Simulation summary

The (21-30) surface of Zr2GaN (space group P63/mmc) was studied in r²SCAN, where its WF equals 3.08 eV.

A (110)-oriented surface of Ru2MgSb (space group Fm-3m) was studied in PBEsol, where its WF equals 4.41 eV.

A (310)-oriented surface of Nb8Ta (space group I4/mmm) was studied in r²SCAN, where its WF equals 3.66 eV.

A (010)-oriented surface of CdCoDy (space group Cmcm) was studied in r²SCAN, where its WF equals 4.14 eV.